Calculated properties

(001)-oriented SrPO3F surface (P21/c), d_slab = 10.3 Å by SevenNet-0 (machine-learned potential) -> surface energy σ 0.3 J m-2
(100)-oriented Mg2AgAlS4 surface (I-42m), d_slab = 14.2 Å by DFT (LDA) (remark: doubtful: it includes the strain energy of another functional's geometry) -> surface energy σ 1.0 J m-2
(10-10)-oriented hexagonal U3O8 surface, d_slab = 11.7 Å by LDA+U (remark: doubtful: it includes the strain energy of another functional's geometry) -> surface energy σ 0.6 J m-2
(110)-oriented ZrNi5Al4 surface (P4/mmm), d_slab = 4.1 Å by EAM (force field) -> surface energy σ 1.3 J m-2
AuInSb (P3m1), (11-20) surface, 8.1 Å film by r2SCAN+SOC (remark: doubtful: it includes the strain energy of another functional's geometry) -> surface energy σ 0.6 J m-2
(110)-oriented NiAl5 surface (P4/mmm), d_slab = 5.9 Å by DFT (LDA) (remark: doubtful: it includes the strain energy of another functional's geometry) -> surface energy σ 1.5 J m-2
(010)-oriented TlHClBr surface (Cm), d_slab = 12.5 Å by HISS (remark: doubtful: it includes the strain energy of another functional's geometry) -> surface energy σ 0.0 J m-2
SrPd2Au4 (I4/mmm), (100) surface, 3.5 Å film by r2SCAN+SOC (remark: doubtful: it includes the strain energy of another functional's geometry) -> surface energy σ 1.3 J m-2
NaYTl2Cl6 (R-3), (11-20) surface, 7.5 Å film by hybrid DFT (HSE06) -> surface energy σ 0.2 J m-2
(10-10)-oriented CaAgBi surface (P63mc), d_slab = 4.2 Å by BEEF-vdW (remark: doubtful: it includes the strain energy of another functional's geometry) -> surface energy σ 0.6 J m-2
(010)-oriented LiLa2ReO6 surface (P21/c), d_slab = 11.3 Å by SevenNet-l3i5 (machine-learned potential) -> surface energy σ 0.9 J m-2
(110)-oriented rock-salt ScSe surface (Fm-3m), d_slab = 15.3 Å by PET-MAD-S 1.6 (machine-learned potential) -> surface energy σ 0.9 J m-2
(010)-oriented MgCdSe2 surface (Cm), d_slab = 6.4 Å by DFT (PBEsol) -> surface energy σ 0.4 J m-2
(110)-oriented NbRhCuIn surface (F-43m), d_slab = 8.9 Å by vdW-DF3-opt2 (remark: doubtful: it includes the strain energy of another functional's geometry) -> surface energy σ 1.8 J m-2
MgV4GaC2 (P-6m2), (11-20) surface, 7.3 Å film by DFT (r2SCAN) -> surface energy σ 2.7 J m-2
MgGa2 (P63/mmc), (0001) surface, 13.6 Å film by optB88-vdW (remark: doubtful: it includes the strain energy of another functional's geometry) -> surface energy σ 1.1 J m-2
(11-20)-oriented Cs2TcF6 surface (P-3m1), d_slab = 12.4 Å by r2SCAN+SOC (remark: doubtful: it includes the strain energy of another functional's geometry) -> surface energy σ 0.3 J m-2
(001)-oriented CaNiSi2 surface (Cmcm), d_slab = 7.8 Å by DFT (r2SCAN) -> surface energy σ 1.3 J m-2
(001)-oriented ScZr2Bi surface (Cmcm), d_slab = 8.5 Å by DFT (r2SCAN) -> surface energy σ 1.4 J m-2
(001)-oriented FePt2 surface (I41/amd), d_slab = 11.5 Å by DFT (r2SCAN) -> surface energy σ 2.4 J m-2
(110)-oriented Ti5Ru4Al surface (P4/mmm), d_slab = 8.7 Å by PET-MAD-S 1.6 (machine-learned potential) -> surface energy σ 2.4 J m-2
(110)-oriented MgLaSi2 surface (I41/amd), d_slab = 7.6 Å by DFT (PBEsol) -> surface energy σ 1.1 J m-2
(10-10)-oriented ScPdGa surface (P-62m), d_slab = 18.9 Å by PET-OMat-S (machine-learned potential) -> surface energy σ 1.5 J m-2
CoV (Pm-3m), (110) surface, 8.1 Å film by SevenNet-l3i5 (machine-learned potential) -> surface energy σ 2.4 J m-2